First-principles data

At the r2SCAN level, an In atom (neighbours O at 2.09, 2.11, 2.20, 2.25 and 2.32 Å; H at 2.00 Å; nearest metal In at 2.98 Å; 2.0 Å from the defect) at an O vacancy holding one H (charge 0; as H on metal; the missing O was bonded to 1 In and 2 Ga; nearest metals Ga at 1.8 Å, Ga at 1.9 Å, In at 2.2 Å, Ga at 3.5 Å and Ga at 3.8 Å) in amorphous multicomponent oxide with In, Ga and Zn cations in a mole ratio of 2:3:1 (remark: a learned potential made the glass; this form is never the stable one in HSE06) shows a s contribution to the local spin moment in the PAW sphere of -0.004 electrons, a p-orbital spin population in the atom's PAW sphere of -0.002 electrons and a d-orbital spin population in the atom's PAW sphere of 0.002 electrons.
At the LAK on r2SCAN geometries level, a Ga atom (neighbours O at 1.82, 1.83 and 1.83 Å; nearest metal Ga at 2.61 Å; 4.83 Å from the defect) with the most spin in its sphere at an O vacancy holding one H (charge 0; as H on metal; the missing O was bonded to 3 Ga; nearest metals Ga at 1.7 Å, Ga at 1.8 Å, Ga at 2.4 Å, Ga at 3.0 Å and Ga at 3.2 Å) in Ga2O3 (amorphous) (remark: a learned potential made the glass; this form is never the stable one in HSE06) shows a s contribution to the local spin moment in the PAW sphere of 0.061 electrons, a p-orbital spin population in the atom's PAW sphere of 0.094 electrons and a d-orbital spin population in the atom's PAW sphere of 0.013 electrons.
According to LAK on r2SCAN geometries, an O atom (neighbours Ga at 1.82 Å (which has 4 O), In at 2.03 Å (4 O), Zn at 2.18 Å (3 O); 1.95 Å from the defect) at an O vacancy holding one H (charge 0; as H on metal; the missing O was bonded to 1 In, 1 Ga and 1 Zn; nearest metals Zn at 1.4 Å, Ga at 2.0 Å, In at 3.0 Å, In at 3.2 Å and Ga at 3.3 Å) in amorphous InGaZnO4 (cooled at 270 K/ps) (remark: a learned potential made the glass; it may ionize in a larger cell; this form is never the stable one in HSE06) has a s contribution to the local spin moment in the PAW sphere of 0.006 electrons and a p-orbital spin population in the atom's PAW sphere of 0.098 electrons.
According to LAK on r2SCAN geometries, a Zn atom (neighbours O at 1.94, 2.01, 2.02 and 2.15 Å; nearest metal In at 3.02 Å; 2.1 Å from the defect) at an O vacancy (charge +1; the missing O was bonded to 1 In, 2 Ga and 1 Zn; nearest metals In at 1.8 Å, Ga at 2.1 Å, Zn at 2.1 Å, Ga at 2.2 Å and In at 3.8 Å) in amorphous multicomponent oxide with In, Ga and Zn cations in a mole ratio of 3:1:2 (remark: a learned potential made the glass; it may ionize in a larger cell; this form is never the stable one in HSE06) has a s contribution to the local spin moment in the PAW sphere of 0.002 electrons, a p-orbital spin population in the atom's PAW sphere of 0.001 electrons and a d-orbital spin population in the atom's PAW sphere of 0.004 electrons.